LC-ωPBE-D3(BJ)/SMD//B3LYP-D4 run on the aqueous cleavage of the Ti-N bond of Ti(NH2)3-NHTi(NH2)3 (a cluster model of a nitrogen-rich nitride of Ti) by H3PO4, 3 further explicit waters, etchant at 1 mol/L, a path on which the metal first binds the new group (remark: this method missed its lab check; in ωB97M-V/SMD it lies below a neighboring minimum, so is no barrier from that side; includes the metal's uptake of water; the metal may hold too few waters; forms with a further bridge, which can be much lower, were left out) finished: first transition-state free energy referenced to the reactants at infinite separation (titanium–oxygen bond formation, 25 °C) = -422.8 kJ mol⁻¹
LC-ωPBE-D3(BJ)/SMD//B3LYP-D4 run on Ge–Ge bond cleavage by water in the Ge cluster model GeH(GeH3)2-GeH3 in the aqueous phase, microsolvated by 3 additional waters, in pure water, direct adduct-free channel (remark: this method missed its lab check; no saddle was found, so a constrained structure stands in for it) finished: G_rel of TS1 (Ge-O formation, Ge-Ge scission, H transfer, T = 25 °C, isolated reactants as zero) = 190.7 kJ mol⁻¹
r2SCAN-D4/SMD//B3LYP-D4 run on the aqueous cleavage of the Si-Br bond of SiH3-Br by water (helped by HF), 3 further explicit waters, etchant at 1 mol/L, associative path (remark: this method missed its lab check; no saddle was found, so a constrained structure stands in for it) finished: first transition-state free energy referenced to the reactants at infinite separation (silicon–oxygen bond formation, 25 °C) = 29.3 kJ mol⁻¹
r2SCAN-D4/SMD//B3LYP-D4 run on the aqueous cleavage of the Si-O bond of Si(OH)2F-OSiH3 (a cluster model of SiO2) by acid hydrolysis with H3O⁺, 3 further explicit waters, etchant at 1 mol/L, associative path (remark: this method missed its lab check; in ωB97M-V/SMD it lies below a neighboring minimum, so is no barrier from that side; probably too high, as the hydronium must stay beside the bond) finished: first transition-state free energy referenced to the reactants at infinite separation (silicon–oxygen bond formation, 25 °C) = 57.9 kJ mol⁻¹
LC-ωPBE-D3(BJ)/SMD//B3LYP-D4 run on In-O cleavage by H3PO4(aq) in a model of In silicate (cluster: [In(OH)3-OSi(OH)3]⁻), 3 additional explicit water molecules, 1 M etchant, pathway in which the metal first binds the incoming group (remark: this method missed its lab check; no saddle was found, so a constrained structure stands in for it; includes the metal's uptake of water; the metal may hold too few waters; forms with a further bridge, which can be much lower, were left out) finished: first transition-state free energy referenced to the reactants at infinite separation (indium–oxygen bond formation, 25 °C) = -30.9 kJ mol⁻¹
ωB97M-V/C-PCM//B3LYP-D4 run on Ge-Ge bond-breaking attack of OH⁻(aq) on the GeH(GeH3)F-GeH3 cluster model of germanium, 3 additional explicit water molecules, 1 M etchant, associative mechanism (remark: this method missed its lab check; no saddle was found, so a constrained structure stands in for it) finished: first transition-state free energy referenced to the reactants at infinite separation (germanium–oxygen bond formation, 25 °C) = 35.4 kJ mol⁻¹, Gibbs free energy of TS2 (Ge–Ge bond cleavage) relative to the separated reactants at 25 °C = 53.0 kJ mol⁻¹
r2SCAN-D4/SMD//B3LYP-D4 run on the aqueous cleavage of the Sb-O bond of Sb(OH)2-OSb(OH)2 (a cluster model of the native oxide of a III-V compound of Sb) by HF, 3 further explicit waters, etchant at 1 mol/L, associative path (remark: this method missed its lab check; in ωB97M-V/SMD it lies below a neighboring minimum, so is no barrier from that side) finished: ΔG_TS1 vs. isolated reactants (Sb–F bond making plus 2 H transfers, T = 25 °C) = 14.7 kJ mol⁻¹
ωB97M-V/SMD//B3LYP-D4 run on Si–F bond-breaking reaction of SiH2(SiH3)–F, a cluster model for Si following halogen-based etching, with OH⁻(aq), 3 additional explicit water molecules, 1 M etchant, associative mechanism (remark: this method missed its lab check; no saddle was found, so a constrained structure stands in for it; in ωB97M-V/SMD it lies below a neighboring minimum, so is no barrier from that side) finished: Gibbs free energy of the first transition state (Si-O bond formation and H transfer) relative to the separated reactants at 25 °C = 32.2 kJ mol⁻¹
r2SCAN-D4/SMD//B3LYP-D4 run on the aqueous oxidation of the Ge-Si bond of GeHF2-SiH3 (a cluster model of SiGe) by HO2⁻, 3 further explicit waters, etchant at 1 mol/L, multistep oxidation (remark: this method missed its lab check; no saddle was found, so a constrained structure stands in for it) finished: first transition-state free energy referenced to the reactants at infinite separation (germanium–oxygen bond formation, 25 °C) = 19.4 kJ mol⁻¹
ωB97M-V/C-PCM//B3LYP-D4 run on scission of the Si-N bond of SiF3-NHSiH3 (a Si3N4 model cluster) by HF2⁻ in aqueous solution, 3 additional explicit water molecules, 1 M etchant, associative mechanism (remark: this method missed its lab check; the vibrations don't confirm a saddle) finished: first transition-state free energy referenced to the reactants at infinite separation (silicon–fluorine bond formation, 25 °C) = 30.1 kJ mol⁻¹
ωB97M-V/C-PCM//B3LYP-D4 run on aq. Br2 oxidation of GeH2(OH)-SGeH3 (Ge-S bond, GeS2 cluster model), 3 additional explicit water molecules, 1 M etchant, stepwise oxidation (remark: this method missed its lab check; no saddle was found, so a constrained structure stands in for it; in ωB97M-V/SMD it lies below a neighboring minimum, so is no barrier from that side) finished: first transition-state free energy referenced to the reactants at infinite separation (sulfur–bromine bond formation, 25 °C) = 31.4 kJ mol⁻¹, Gibbs energy of the fourth transition state relative to the separated reactants (Br-Br breaks, 25 °C) = -20.0 kJ/mol
ωB97M-V/C-PCM//B3LYP-D4 run on the aqueous oxidation of the Ge-Si bond of Ge(SiH3)(OH)2-SiH3 (a cluster model of SiGe) by H2O2, 2 further explicit waters, etchant at 1 mol/L, multistep oxidation (remark: this method missed its lab check; in ωB97M-V/SMD it lies below a neighboring minimum, so is no barrier from that side) finished: ΔG_TS1 vs. isolated reactants (Si–O bond making plus 2 H transfers, T = 25 °C) = 82.1 kJ mol⁻¹, free energy of the hydrogen-transfer transition state TS2 with respect to the isolated reactants at 25 °C = 79.8 kJ mol⁻¹